Formula & Case & Theory & Remark & Result \\
\hline
Si(110) with adsorbed H covering the rest of the surface & band of the Si-H stretch of SiH bonded to Ge and two Si (one mode per cell) at the reacting site before the step SiH2Cl* → SiH* + HCl(g) (at two bonded surface atoms (Ge-SiH2Cl and Ge-H)), 1.3 nm² per periodic cell & PBEsol & - & harmonic vibrational frequency 2098 cm-1 \\
hydroxylated α-cristobalite SiO₂(101) (single silanols, 4.9 OH/nm²) & band of the torsion of OH bonded to Si (one mode per cell) at the reacting site before the step O-Hf(C5H5)(NMe2)2* → O-HfH(C5H5)(NMe2)* + MeN=CH2 (earlier: HfCp(NMe2)3 binds at O-H and loses NMe2 as HNMe2), 1.6 nm² per periodic cell & r2SCAN+rVV10 & such values missed their lab check in r2SCAN+rVV10 & harmonic vibrational frequency 1019 cm-1; vibrational wavenumber in the harmonic approximation with hydrogen exchanged for deuterium 728 cm-1 \\